{"compound": "amorphous SiO2 with 4.1 OH per nm²", "system": "reaction O-H* + SiMe3(NEt2) → O-SiMe3* + HNEt2 (SiMe3(NEt2) = (diethylamino)trimethylsilane), 1.45 nm² cell, gas at 10 Pa", "method": "transition-state theory on HSE06-D3(BJ)//r2SCAN+rVV10", "remark": "r2SCAN+rVV10 missed its lab check on sticking probabilities; one patch of a glass that a learned potential made; the adsorbed and transition states count from slightly different forms of the surface; the reference surface relaxed to a lower form; the slab has a lower form", "Arrhenius activation energy of the reaction from the adsorbed state (250 °C) [eV]": 0.52, "log10 of the rate constant of the reaction from the adsorbed state in s⁻¹ (250 °C)": 6.6}